## α-cristobalite SiO$_{2}$(101) surface with 4.9 single silanol groups per nm², band of the symmetric C-H stretch of CH3 bonded to C (3 modes per cell) at the reacting site after the step O-H* + Hf(NEtMe)4 → O-Hf(NEtMe)3* + HNEtMe, 1.6 nm² per periodic cell
r2SCAN+rVV10 results
remark: the product may have lower forms
d$_{avg}$ of the bonds involved in the stretching mode: 1.094 angstrom
Cartesian force constant of the bonded pair projected onto the bond axis: 29.6 eV/Å²

## clean Si(111)-2×2 with adatoms, band of the symmetric Si-H stretch of SiH3 bonded to Si (one mode per cell) at the reacting site after the step Si2H6(g) → Si2H5* + H* (at an adatom and the nearest rest atom (bare Si and bare Si)), 1.5 nm² cell
r2SCAN+rVV10 results
remark: the product may have lower forms
d$_{avg}$ of the bonds involved in the stretching mode: 1.487 angstrom
Cartesian force constant of the bonded pair projected onto the bond axis: 16.4 eV/Å²

## β-Si$_{3}$N$_{4}$(0001) functionalized with NH$_{2}$ at 6.0/nm² and NH at 6.0/nm², band of the symmetric N-H stretch of hydrogen-bonded NH2 bonded to Si (one mode per cell) at the reacting site after the step N-H* + MoF6 → N-MoF5* + HF, 1.5 nm² per periodic cell
r2SCAN+rVV10 results
remark: the product may have lower forms
d$_{avg}$ of the bonds involved in the stretching mode: 1.013 angstrom
Cartesian force constant of the bonded pair projected onto the bond axis: 41.3 eV/Å²
H···N hydrogen bond distance: 2.18 angstrom